A substitutional carbon impurity at the oxygen site paired with hydrogen at an interstitial site in ordered Hf0.5Zr0.5O2 (space group Pc, No. 7) (polar orthorhombic phase, Hf and Zr in alternate (001) planes, charge +3, on the O site with 2 Zr at 2.04 to 2.16 Å and 1 Hf at 2.13 Å, atom: C with 1 H at 1.09 Å, 2 O at 1.45 to 1.46 Å, 1 Hf at 2.22 Å and 2 Zr at 2.54 to 2.65 Å, part of the defect) was studied in r2SCAN ΔSCF (remark: such values missed their lab check), where its C 1s XPS chemical shift vs. C on the O site (q = -2) equals 7.39 eV, its initial-state contribution to the C 1s core-level shift relative to substitutional C on the O site in charge state -2 equals 6.40 eV and its final-state screening term in ΔE_B(C 1s) relative to C_O(q = -2) equals 0.99 eV.
Within r2SCAN ΔSCF on r2SCAN+rVV10 geometries, a C atom (bonded to 3 F and C; 2.9 Å above the adsorbate-free surface's top heavy atom) of intact adsorbed hexafluoroacetylacetone (enol) on CoSi2(111) (bare, Si-Co-Si termination) (surface concentration Γ = 0.91 nm⁻²) (remark: not checked against measurements) is found to have a core-level C 1s binding-energy shift (relative to C bonded to 3 F and C in gaseous Hhfac, 1.34, 1.34, 1.34 and 1.52 Å from its heavy neighbours, after adding the adsorbate-free surface's work function) of -2.61 eV, an initial-state part of the C 1s shift (relative to C bonded to 3 F and C in gaseous Hhfac, 1.34, 1.34, 1.34 and 1.52 Å from its heavy neighbours, after adding the adsorbate-free surface's work function) of -0.52 eV and a final-state (screening) part of the C 1s shift (relative to C bonded to 3 F and C in gaseous Hhfac, 1.34, 1.34, 1.34 and 1.52 Å from its heavy neighbours, after adding the adsorbate-free surface's work function) of -2.09 eV.